ZnAgCoMoVSi [P1] by r²SCAN -> energy above competing phases 94 meV/atom, states at Fermi level 0.51 per eV per atom
NbTiAg2S4 [P3] by r2SCAN+rVV10 -> energy above competing phases 11 meV/atom, states at Fermi level 0.17 per eV per atom
Sn3MgAs2Br2 [P-3m1] by r2SCAN+rVV10 -> energy above competing phases 35 meV/atom
YIn3O3 [P3m1] by r²SCAN -> energy above competing phases 35 meV/atom
V3Ti2P5 [Cmcm] by r2SCAN+rVV10 -> energy above competing phases 26 meV/atom
Cr2Cu3F17 [C2/m] by r2SCAN+U+rVV10 -> energy above competing phases 33 meV/atom